compound & system & method & remark & E$_{seg}$ vs. interstitial solute in bulk Ir (E$_{seg}$ < 0: segregation favored) [eV] \\
\hline
sigma-5 (310)[001] symmetric tilt grain boundary in fcc Ir with N impurity & most stable interstitial site, solute coverage of 1 atom per 0.94 nm² & r²SCAN & this method missed its lab check & -1.53 \\